Formula & System & Functional & Remark & Result \\
\hline
amorphous InGaZnO4 (cooled at 3 K/ps) & O atom (bonded to 1 In, 1 Ga and 1 Zn; 2.88 Å from the defect) at an O vacancy (charge +2; the missing O was bonded to 2 Ga and 1 Zn; nearest metals Ga at 1.9 Å, Zn at 1.9 Å, Ga at 2.0 Å, Zn at 3.2 Å and Zn at 3.3 Å) & LAK on r²SCAN geometries & such values missed their lab check; a learned potential made the glass & ¹⁷O quadrupole coupling constant (C_Q) 4.78 MHz \\
amorphous phase of In-Ga-Zn-O with 2:2:1 cation stoichiometry & O atom (bonded to 2 In, 1 Ga and 1 Zn at 1.95 to 2.15 Å), pristine, quenched model 6 & r2SCAN meta-GGA & such values missed their lab check; a learned potential made the glass & ¹⁷O quadrupole coupling constant (C_Q) -1.99 MHz; EFG asymmetry parameter η 0.37 \\
amorphous phase of In-Ga-Zn-O with 4:2:3 cation stoichiometry & O atom (bonded to 1 In, 1 Ga and 1 Zn; 2.62 Å from the defect) at an O vacancy (charge +2; the missing O was bonded to 3 In; nearest metals In at 2.3 Å, In at 2.4 Å, In at 2.7 Å, Ga at 3.0 Å and Zn at 3.1 Å) & LAK on r²SCAN geometries & such values missed their lab check; a learned potential made the glass; includes a lasting rearrangement of the glass & ¹⁷O quadrupole coupling constant (C_Q) 5.36 MHz \\
amorphous phase of In-Ga-Zn-O with 5:1:3 cation stoichiometry & O atom (bonded to 3 In and 1 Zn; 3.42 Å from the defect) at interstitial H (charge -1; as a hydroxyl; nearest metals Zn at 2.4 Å, Zn at 2.4 Å, In at 2.7 Å, In at 2.7 Å and Ga at 2.7 Å) & LAK on r²SCAN geometries & such values missed their lab check; a learned potential made the glass; it may ionize in a larger cell; metals trap two of the electrons, and in HSE06 such forms are almost never as stable as charge +1; the sign means little, as η is near 1 & ¹⁷O quadrupole coupling constant (C_Q) -1.69 MHz \\